Calculated properties

With r2SCAN meta-GGA, we obtain for Bi2SnIn2 (No. 12) (+1% biaxial strain in the (100) plane) (remark: doubtful) a density of states within about 0.2 eV of the Fermi energy of 0.395 states/eV per atom and an E_strained − E_unstrained of 1.055 meV per atom.